Simulation summary

Compound, Case, Functional, Remark, Result
amorphous Si3N4 surface with 4.3 NH2 nm⁻² and 4.3 NH nm⁻², "reaction [C5H9O2]* + HfCp(NMe2)3 → NMe2* + [C5H9O2]Hf(C5H5)(NMe2)2 (HfCp(NMe2)3 = (cyclopentadienyl)tris(dimethylamido)hafnium) at a full inhibitor layer of pivalic acid (bound by tBuCOOH + NH2* → C5H9O2* + NH3; 3.4 per nm²), 1.16 nm² cell, gas at 10 Pa", transition-state theory on ωB97M-V//r2SCAN+rVV10, "not checked against measurements; from a constrained structure, not a true saddle; its edge-sharing tetrahedra may be unusually reactive; one patch of a glass that a learned potential made; other bonds change too; the final products' energy is unknown; the slab has a lower form; with estimated vibrations", "log10 of net reaction events per site per second at 150 °C, disregarding competing reactions -71.8; log10 of net reaction events per site per second at 250 °C, disregarding competing reactions -58.9; log10 of net reaction events per site per second at 350 °C, disregarding competing reactions -50.2"
bare Cu(111), "reaction RuCp2 → C10H9Ru* + H* (by C-H scission; RuCp2 = bis(cyclopentadienyl)ruthenium) at a full inhibitor layer of acetic acid (bound by AcOH → C2H3O2* + ½ H2; 6.7 per nm²), less one molecule per cell,, 1.48 nm² cell, gas at 10 Pa", transition-state theory on optB88-vdW//r2SCAN+rVV10, "not checked against measurements; an unconfirmed saddle; assumes that the H is carried off; the inhibitors move aside, over an unknown barrier; with estimated vibrations", "log10 of net reaction events per site per second at 150 °C, disregarding competing reactions -22.9; log10 of net reaction events per site per second at 250 °C, disregarding competing reactions -18.5; log10 of net reaction events per site per second at 350 °C, disregarding competing reactions -15.4"
amorphous SiO2 with 4.1 OH per 100 Å² of surface, "reaction O-H* + HfCp(NMe2)3 → O-Hf(C5H5)(NMe2)2* + HNMe2 (HfCp(NMe2)3 = (cyclopentadienyl)tris(dimethylamido)hafnium) at a full inhibitor layer of 1,3-dimethylimidazol-2-ylidene (bound by IMe + H* → C5H9N2*; 0.7 per nm²), 1.45 nm² cell, gas at 10 Pa", transition-state theory on rev-vdW-DF2//r2SCAN+rVV10, not checked against measurements; an unconfirmed saddle; one patch of a glass that a learned potential made; the separated products may be too high; the slab has a lower form; with estimated vibrations, "log10 of net reaction events per site per second at 150 °C, disregarding competing reactions 4.1; log10 of net reaction events per site per second at 250 °C, disregarding competing reactions 4.0; log10 of net reaction events per site per second at 350 °C, disregarding competing reactions 3.6"
amorphous HfO2 with 6.7 OH per nm², "reaction BuNH2 → C4H10N* + H* (by N-H scission; BuNH2 = butylamine), 1.19 nm² cell, gas at 10 Pa", transition-state theory on optB88-vdW//r2SCAN+rVV10, "r2SCAN+rVV10 missed its lab check on sticking probabilities; a lower path may exist; one patch of a glass that a learned potential made; the product can fall back, so it assumes a further step that takes 1 s; with estimated vibrations", "log10 of net reaction events per site per second at 150 °C, disregarding competing reactions -12.1; log10 of net reaction events per site per second at 250 °C, disregarding competing reactions -10.4; log10 of net reaction events per site per second at 350 °C, disregarding competing reactions -10.9; log10 of net reaction events per site per second at 450 °C, disregarding competing reactions -11.4"
amorphous Al2O3 with 7.2 OH per 100 Å² of surface, "reaction [C3H7O]* + MoO2Cl2 → Cl* + [C3H7O]MoO2Cl at a full inhibitor layer of isopropanol (bound by iPrOH + OH* → C3H7O* + H2O; 3.6 per nm²), less one molecule per cell,, 1.11 nm² cell, gas at 10 Pa", transition-state theory on optB88-vdW//r2SCAN+rVV10, not checked against measurements; an unconfirmed saddle; one patch of a glass that a learned potential made; the slab has a lower form; with estimated vibrations, "log10 of net reaction events per site per second at 250 °C, disregarding competing reactions 2.9; log10 of net reaction events per site per second at 400 °C, disregarding competing reactions 2.1; log10 of net reaction events per site per second at 550 °C, disregarding competing reactions 1.6"
bare Ru(0001), "reaction Ru(chd)(CO)3 → Ru(chd)(CO)2* + CO* (Ru(chd)(CO)3 = tricarbonyl(1,3-cyclohexadiene)ruthenium) at a full inhibitor layer of (dimethylamino)trimethylsilane (bound by SiMe3(NMe2) → SiC5H14N* + ½ H2; 1.9 per nm²), less one molecule per cell,, 1.57 nm² cell, gas at 10 Pa", transition-state theory on rev-vdW-DF2//r2SCAN+rVV10, "not checked against measurements; the inhibitors move aside, over an unknown barrier; with estimated vibrations", "log10 of net reaction events per site per second at 150 °C, disregarding competing reactions 4.2; log10 of net reaction events per site per second at 250 °C, disregarding competing reactions 4.1; log10 of net reaction events per site per second at 350 °C, disregarding competing reactions 4.1"
clean (110) facet of W, "reaction Mo(CO)6 → Mo(CO)5* + CO* at a full inhibitor layer of hexafluoroacetylacetone (enol) (bound by Hhfac → C5HO2F6* + ½ H2; 2.0 per nm²), 1.48 nm² cell, gas at 10 Pa", transition-state theory on optB88-vdW//r2SCAN+rVV10, "not checked against measurements; from a constrained structure, not a true saddle; the inhibitors move aside, over an unknown barrier; the product can fall back, so it assumes a further step that takes 1 s; the top may be a constrained point on the way into the layer; with estimated vibrations", "log10 of net reaction events per site per second at 150 °C, disregarding competing reactions -8.0; log10 of net reaction events per site per second at 250 °C, disregarding competing reactions -9.5; log10 of net reaction events per site per second at 350 °C, disregarding competing reactions -10.4"
bare TiN(100), "reaction RuO4 → RuO3* + O* at a full inhibitor layer of ethanol (bound by EtOH → C2H5O* + ½ H2; 6.7 per nm²), 1.78 nm² cell, gas at 10 Pa", transition-state theory on rev-vdW-DF2//r2SCAN+rVV10, "not checked against measurements; a higher saddle may lie on the way; a surface atom is drawn up, over an unknown barrier; from a constrained structure, not a true saddle; its electronic state is in doubt; the adsorbed precursor is ionized, so this holds only at about one per cell; with estimated vibrations", "log10 of net reaction events per site per second at 150 °C, disregarding competing reactions 4.3; log10 of net reaction events per site per second at 250 °C, disregarding competing reactions 4.3; log10 of net reaction events per site per second at 350 °C, disregarding competing reactions 4.2"
amorphous Ta2O5 with 4.7 OH per 100 Å² of surface, "reaction O-H* + Ru(chd)(CO)3 → O-Ru(CO)3(chd·H)* (Ru(chd)(CO)3 = tricarbonyl(1,3-cyclohexadiene)ruthenium), 1.27 nm² cell, gas at 10 Pa", transition-state theory on ωB97M-V//r2SCAN+rVV10, "r2SCAN+rVV10 missed its lab check on sticking probabilities; one patch of a glass that a learned potential made; other bonds change too; the product can fall back, so it assumes a further step that takes 1 s; the slab has a lower form; with estimated vibrations", "log10 of net reaction events per site per second at 150 °C, disregarding competing reactions -7.4; log10 of net reaction events per site per second at 250 °C, disregarding competing reactions -9.0; log10 of net reaction events per site per second at 350 °C, disregarding competing reactions -10.1; log10 of net reaction events per site per second at 450 °C, disregarding competing reactions -10.9"
clean (110) facet of Mo, "reaction WF6 → WF5* + F*, 1.12 nm² cell, gas at 10 Pa", transition-state theory on rev-vdW-DF2//r2SCAN+rVV10, "this method missed its lab check on sticking probabilities; a higher saddle may lie on the way; a lower path may exist; the adsorbed molecule has a nearly broken bond; the product can fall back, so it assumes a further step that takes 1 s", "log10 of net reaction events per site per second at 150 °C, disregarding competing reactions 3.1; log10 of net reaction events per site per second at 250 °C, disregarding competing reactions 2.5; log10 of net reaction events per site per second at 350 °C, disregarding competing reactions 2.1; log10 of net reaction events per site per second at 450 °C, disregarding competing reactions 1.9"